Computed values

amorphous Ga-Zn oxide (Ga:Zn = 1:2), O atom (neighbours Ga at 1.83 Å (which has 4 O), Zn at 1.91 Å (4 O), Zn at 1.91 Å (4 O)), defect-free, quenched sample 7, rearranged to a lower form, 1 eV broadening, energy scale calibrated to ZnO's measured peak | r²SCAN with a full core hole (remark: such values missed their lab check; a learned potential made the glass) | onset of the O K-edge absorption (where the cross-section reaches 0.25 Mb): 532.25 eV | centroid of the O K-edge absorption (over 528 to 548 eV): 538.82 eV | peak energy of the O K-edge absorption (1st of 5 peaks): 533.9 eV | peak energy of the O K-edge absorption (2nd of 5 peaks): 535.3 eV | peak energy of the O K-edge absorption (3rd of 5 peaks): 536.7 eV | peak energy of the O K-edge absorption (4th of 5 peaks): 539.6 eV